First-principles data

formula	symmetry	system	theory	remark	result
Si(100)-(2×1):H with one H bonded to each Si of every dimer	-	band of the C-C stretch of CH3 bonded to C (mixed with the rock of CH3 bonded to C; the higher in wavenumber of 2 such; one mode per cell) at the reacting site after the step Si-H* + Ru(EtCp)(dmpd) → Si-Ru(EtCp)* + Hdmpd (dmpd = 2,4-dimethylpentadienyl), 1.2 nm² cell	PBEsol	the product may have lower forms	harmonic frequency 1053 cm-1
hydroxylated (1-102) surface of α-Al$_2$O$_3$ at OH coverages of 4.1 nm⁻² (terminal) and 4.1 nm⁻² (bridging)	-	band of the rock of CH3 bonded to Si (mixed with the antisymmetric Si-C stretch of CH3 bonded to Si; the 2nd highest in wavenumber of 3 such; 2 modes per cell) at the reacting site after the step O-H* + SiMe3(NMe2) → O-SiMe3* + HNMe2, 1.2 nm² cell	rev-vdW-DF2	such values missed their lab check in r2SCAN+rVV10; the product may have lower forms	harmonic band position averaged over modes with intensities as weights 741 cm-1
SiO$_2$(101) (α-cristobalite, 4.9 single silanols/nm²)	-	band of the C-C stretch of CH3 bonded to C (one mode per cell) at the reacting site after the step Hf-O-H* + ZnEt2 → Hf-O-ZnEt* + C2H6 (earlier: HfCl4 binds at O-H and loses Cl as HCl, then H2O replaces the grafted group's Cl with OH, releasing HCl (three times)), 1.6 nm² cell	PBEsol	such values missed their lab check in r2SCAN+rVV10; another conformer than in r2SCAN+rVV10; the product may have lower forms	harmonic frequency 1019 cm-1
4H-SiC	-	Al-for-Si substitution next to a C interstitial, 4H polytype, charge +3, Cs symmetry, local vibrational mode: the highest of 7 found about its light atoms, an asymmetric C-C-C stretch	RPBE at r²SCAN's lattice	further local modes may be missing	harmonic vibrational frequency 1640 cm-1
Ge(111) slab with a single H atom adsorbed on every top-layer atom	-	band of the rock of CH3 bonded to Si (the highest in wavenumber of 3 such; 3 modes per cell) at the reacting site after the step Ge-H* + SiMe3(NMe2) → Ge-SiMe3* + HNMe2, 1.2 nm² cell	PBEsol	the product may have lower forms	harmonic band position averaged over modes with intensities as weights 813 cm-1
cubic Y$_2$O$_3$	Ia-3, No. 206	Al-for-Y substitution next to a Si-for-Y substitution, charge +1, C1 symmetry, local vibrational mode: the highest of 5, mainly a stretch of O-Si	PBEsol at r²SCAN's lattice	its lab check passed, but had no case like this	harmonic vibrational frequency 803 cm-1
amorphous InGaZnO4 with 6.9 OH per nm²	-	band of the C-H stretch of CH bonded to two C and O (one mode per cell) at the reacting site before the step O-AlMe(OiPr)* + H2O → O-Al(OH)(OiPr)* + CH4 (earlier: AlMe2(OiPr) monomer binds at O-H and loses Me as CH4), 1.2 nm² cell	rev-vdW-DF2	such values missed their lab check in r2SCAN+rVV10; one small patch, and a learned potential made the glass	harmonic frequency 2921 cm-1
(0001) surface of β-Si$_3$N$_4$ bearing 6.0 NH$_2$ and 6.0 NH per square nanometer	-	band of the C-C stretch of CH3 bonded to C (mixed with the skeletal bend at C bonded to three C and Hf; one mode per cell) at the reacting site after the step N-H* + Hf(MeCp)2Me(OMe) → N-Hf(MeCp)2(OMe)* + CH4, 1.5 nm² cell	PBEsol	such values missed their lab check in r2SCAN+rVV10; the product may have lower forms	harmonic frequency 629 cm-1